ordered AlSb0.125As0.875 in F-43m, C in an interstitial position, atomically ordered alloy by r²SCAN (remark: the spin is unsure; a lower state may be missing) -> on-site magnetic moment of C in the -1 charge state, integrated over the PAW sphere 0.06 μ_B
YAG (Y3Al5O12), C replacing Y by r²SCAN (remark: this charge state isn't settled) -> on-site magnetic moment of C in the 0 charge state, integrated over the PAW sphere 0.46 μ_B
BiSbTe3 in P2/m, C in an interstitial position, atomically ordered alloy by r²SCAN+rVV10 (remark: a lower state may be missing; the spin is unsure; this charge state isn't settled) -> on-site magnetic moment of C in the +3 charge state, integrated over the PAW sphere 0.32 μ_B